Computed values

crystal & symmetry & method & result \\
\hline
wurtzite CdS & - & r2SCAN & lowest ω_opt(Γ) (< 0 if imaginary) 42.32 cm^-1 \\
HfSiC2 & P63mc & PET-OMAD-S (machine-learned potential) & shear modulus (VRH average) 56.24 GPa; VRH Young's modulus 151.5 GPa; elastic stiffness c11 270.9 GPa; elastic stiffness c12 107.4 GPa; elastic stiffness c13 103.1 GPa; elastic stiffness c33 320.1 GPa \\
ordered Ga0.6Al0.4N & No. 119 & PET-MAD-S 1.6 (machine-learned potential) & atomic volume 11.0 Å³/atom \\
SbGaN2 & No. 156 & HSE06 & theoretical minimum direct band gap 1.173 eV \\